Calculated properties

Within rev-vdW-DF2, dissociation of adsorbed cyclo[CH₂CH₂CH₂CH₂CH₂CH] into cyclo[CH₂CH₂CH₂CH₂CHCH]* and H* on N/Ti-terminated TiN(100) is found to have a C-H bond length in the transition state (breaking bond) of 1.74 Å, a magnitude of the TS imaginary frequency with the slab atoms held fixed of 601 cm-1, a net Bader charge of the adsorbate at the transition state of -0.51 e and a ZPE correction to Ea,fwd of -0.16 eV.
O at the Rh(111)/bilayer graphene coincidence interface (a single solute atom per 0.81 nm², 13:16 in-plane cell ratio, misoriented by 13.9°, graphene strained -1.6%/-1.6%) was studied in RPBE+D4 (remark: the same calculation in r2SCAN missed its lab check; an idealized interface, with no sites tried inside the graphene), where its Rice-Wang work-of-separation change ΔW_sep per segregated atom ending up on the exposed graphene (positive if strengthening) equals 2.66 eV.
Within HSE06, amorphous oxide of indium and zinc, metal atomic ratio 1:5 (remark: a learned potential made the glass; not checked against measurements) is found to have an average conduction-band electron effective mass of 0.237 mₑ.
Within HSE06, a •N≡Ga3 center near the Si₃N₄ interface with polar GaN surfaces (0.8 Å into the GaN from interface 2, the N face, (000-1), of GaN against Si3N4, total charge 0, reaction: N-H + H′2 → N-H′ + HH′) (remark: one path at one site in one model; an end point may not be fully relaxed; the path dips below its start; not checked against measurements) is found to have an initial state (IS) energy with the noninteracting neutral passivated defect and H₂ gas molecule as the reference of 0.43 eV.